Simulation summary

| Compound | Symmetry | Case | Theory | Result |
|---|---|---|---|---|
| LiLuS2 | R-3m | (0001)-plane biaxial strain: -4.5%, cell clamped out of plane | DFT-HSE06 | calculated energy gap 2.47 eV |
| K3Ag2AuAs2 | P2/c | - | DFT-HSE06 | calculated energy gap 1.66 eV |
| CsAuS | Cmcm | - | DFT-PBEsol | Debye temperature (elastic) 105.2 K |
| Hf2Mn4Al3 | P-3m1 | ferromagnetic (11-20) planes stacked antiferromagnetically | MS-B86bl | magnetic moment per atom 0.00 μB/atom |
| IrNi4 | I4/mmm | - | DFT-HSE06 | electronic DOS in a window of about ±0.2 eV centered on the Fermi energy 0.476 states/eV per atom; spin polarisation in the vicinity of the Fermi level -33.48 %; highest spin magnetic moment among all atomic sites 1.004 Bohr magnetons |
| HfTiZr4Si4 | P4/m | +2% (001) biaxial strain | WC | electronic DOS in a window of about ±0.2 eV centered on the Fermi energy 0.898 states/eV per atom |
| WSeS (tungsten sulfoselenide) | C2/m | C2/m configuration, 55% heteroatomic pairs | HSE06+D3 | density ρ 8.534 g/cm3; average distance from each atom to its closest neighbor 2.429 Å; a 26.37 Å; b lattice parameter 3.205 Å; c 5.541 Å; β angle of the conventional unit cell 101.4 ° |
| Cu2Ni2TeO6 | C2/m | - | DFT-PBEsol | electronic DOS in a window of about ±0.4 eV centered on the Fermi energy 0.279 states/eV per atom; spin polarisation in the vicinity of the Fermi level 21.82 %; highest spin magnetic moment among all atomic sites 1.461 Bohr magnetons |